Computed values

| Crystal | Space group | Case | Theory | Remark | Result |
|---|---|---|---|---|---|
| Ru | P63/mmc | ordered substitutional alloy with Zn occupying 1/16 of the Ru sites, neutral Ru15Zn cell of symmetry P-6m2, in tension along [0001], other stresses relaxed | r²SCAN | run without spin, though a magnetic state lies lower at the highest stress | volume change (at 1% tensile strain) 0.5 %; volume change (at 2.5% tensile strain) 1.3 %; volume change (at 5% tensile strain) 2.7 %; volume change (at 7.5% tensile strain) 4.2 %; volume change (at 10% tensile strain) 5.7 %; volume change (at 12.5% tensile strain) 7.1 % |
| CdSe | F-43m | in tension along [111], other stresses relaxed | r²SCAN | - | volume change (at 15% tensile strain) 7.5 %; volume change (at 16.4% tensile strain) 8.9 %; volume change (at 17.5% tensile strain) 9.9 %; volume change (at 18.1% tensile strain) 10.9 %; volume change (at 18.8% tensile strain) 11.8 %; volume change (at 20% tensile strain) 13.9 % |
| SiC | P63mc | 6H polytype, in tension along [2-1-10], other stresses relaxed | r²SCAN | - | volume change (at 15% tensile strain) 9.8 %; volume change (at 17.5% tensile strain) 11.3 %; volume change (at 20% tensile strain) 12.7 %; volume change (at 22.5% tensile strain) 13.9 %; volume change (at 25% tensile strain) 14.9 %; volume change (at 27.5% tensile strain) 15.7 % |